DFT-HSE06 gives rhombohedral FrCrSe2 (space group R3m, no. 160) a mean electron mass of 0.39 m_e.
DFT-r2SCAN gives monoclinic Fr2Na3LiP2 (space group Pm, no. 6) a mean electron mass of 0.14 m_e.
LDA (VWN) predicts that a sheet of MgBrAt (space group C2/m) (2 layers) has a mean electron mass of 0.22 m_e.
DFT-r2SCAN gives monoclinic Ba2Mg4Te5S (space group C2, no. 5) a mean electron mass of 0.40 m_e.
DFT-PBEsol gives orthorhombic AgCNS (space group Pnnm, no. 58) a mean electron mass of 0.64 m_e.
r2SCAN+D4 gives a two-dimensional crystal of orthorhombic AgC4N3 (silver tricyanomethanide) (space group Ima2, no. 46) (1 layer) a mean electron mass of 2.92 m_e.
DFT-HSE06 gives tetragonal Li2BaGeO4 (space group I-42m, no. 121) a mean electron mass of 0.46 m_e.
N12 gives orthorhombic Cu2SiS3 (space group Cmc21, no. 36) (remark: doubtful) a mean electron mass of 0.67 m_e.